DFT results

Task: estimate the DFT-HSE06 result for Cu6Cd3MgSi2 (P3m1) (remark: doubtful).
Answer: DOS near E_F (about ±0.4 eV) 0.170 states/eV per atom

Q: What does DFT-HSE06 give for palladium substituting for cobalt in AlCo2Si2 (P-3m1) (site fraction 1/12)?
A: The DOS near E_F (about ±0.4 eV) is 0.204 states/eV per atom.

Task: estimate the r2SCAN+D3(BJ)-ATM result for antimony substituting for selenium (next to 3 Ta) in MoTaS3Se (P3m1) (site fraction 1/6).
Answer: DOS near E_F (about ±0.4 eV) 0.346 states/eV per atom

Task: estimate the optPBE-vdW result for neutral carbon at an interstitial site in GaIn2Mg6 (P-62m) (simulation box of 27 atoms) (remark: doubtful).
Answer: DOS near E_F (about ±0.4 eV) 0.362 states/eV per atom

Q: What does DFT (LDA) give for chlorine substituting for tellurium (site 1 of 2) in Sn2S3Te (P1) (site fraction 1/4)?
A: The DOS near E_F (about ±0.4 eV) is 0.211 states/eV per atom.

Q: What does DFT-r2SCAN give for Ti2NbZr3Ge4 (Amm2)?
A: The DOS near E_F (about ±0.4 eV) is 0.708 states/eV per atom and the ΔH_mix relative to Zr2TiGe2 (P4/mbm) and Nb2TiGe2 (P4/mbm) is 9.195 meV/atom.

Q: What does r2SCAN+SOC give for NbTi2SiC4 (P3m1)?
A: The DOS near E_F (about ±0.4 eV) is 0.321 states/eV per atom.

Task: estimate the WC result for yuanjiangite (SnAu).
Answer: DOS near E_F (about ±0.4 eV) 0.347 states/eV per atom

Task: estimate the DFT-HSE06 result for GaIn5P2Sb4 (Cm).
Answer: DOS near E_F (about ±0.4 eV) 0.037 states/eV per atom

Q: What does DFT-r2SCAN give for neutral helium at an interstitial site in Al8RhY2 (P4/mmm) (simulation box of 33 atoms)?
A: The DOS near E_F (about ±0.4 eV) is 0.265 states/eV per atom.

Task: estimate the r2SCAN+D3(BJ)-ATM result for neutral oxygen at an interstitial site in Pt5S5Se4Te (P3m1) (simulation box of 45 atoms).
Answer: DOS near E_F (about ±0.4 eV) 0.201 states/eV per atom

Q: What does DFT-r2SCAN give for Ta substituting for Hf (14-fold site) in Hf6CoP2 (P31m) (1 in 18)?
A: The DOS near E_F (about ±0.4 eV) is 0.625 states/eV per atom.

Task: estimate the BEEF-vdW result for P substituting for As in In3AlAsSb3 (P3m1) (1 in 4).
Answer: DOS near E_F (about ±0.4 eV) 0.079 states/eV per atom

Task: estimate the DFT-HSE06 result for a neutral missing magnesium atom (next to 4 Ca and 8 Mg) in La2Mg5Ca (C2/m) (simulation box of 32 atoms).
Answer: DOS near E_F (about ±0.4 eV) 0.690 states/eV per atom

Task: estimate the vdW-DF2 result for gold substituting for palladium (site 3 of 3) in Pd4Sr2Ge3Si (P-4m2) (site fraction 1/16).
Answer: DOS near E_F (about ±0.4 eV) 0.497 states/eV per atom

Task: estimate the DFT (LDA) result for a neutral Bi vacancy in In3BiTe4 (I4/mmm) (32-atom cell).
Answer: DOS near E_F (about ±0.4 eV) 0.481 states/eV per atom

Task: estimate the DFT (LDA) result for fcc Ir (Fm-3m).
Answer: DOS near E_F (about ±0.4 eV) 0.951 states/eV per atom

Q: What does DFT-PBEsol give for Al3GaFe4 (Pmmm)?
A: The DOS near E_F (about ±0.4 eV) is 1.117 states/eV per atom, the spin polarisation near the Fermi level is -56.86 % and the maximum atom-resolved spin moment is 0.978 μB.

Q: What does DFT-HSE06 give for a neutral Pt interstitial in SrPt4ZnSb (P-1) (42-atom cell)?
A: The DOS near E_F (about ±0.4 eV) is 0.234 states/eV per atom.

Q: What does r2SCAN+rVV10 give for YNi3Cu9 (P-1)?
A: The DOS near E_F (about ±0.4 eV) is 0.503 states/eV per atom.

Task: estimate the DFT-HSE06 result for carbon substituting for phosphorus in Rh6HfSiP3 (P-6) (16.7% C doping).
Answer: DOS near E_F (about ±0.4 eV) 0.310 states/eV per atom

Task: estimate the DFT-HSE06 result for yttrium substituting for silver in φ-In2Ag (25% Y doping).
Answer: DOS near E_F (about ±0.4 eV) 0.358 states/eV per atom

Task: estimate the BEEF-vdW result for F substituting for C (next to 6 Zr) in HfZr3Al2C2 (P3m1) (1 in 8).
Answer: DOS near E_F (about ±0.4 eV) 0.419 states/eV per atom

Q: What does DFT-PBEsol give for a neutral missing magnesium atom (12-fold site) in CuSc4Mg3 (P4/mmm) (simulation box of 32 atoms)?
A: The DOS near E_F (about ±0.4 eV) is 1.154 states/eV per atom.